DFT results

[DFT-PBE] CrLiSe₂ (space group P3̄m1, trigonal): calculated density = 4.86 g/cc, E_hull (compound itself excluded from the hull) = -43 meV/atom, cohesive energy of the solid = 3.59 eV per atom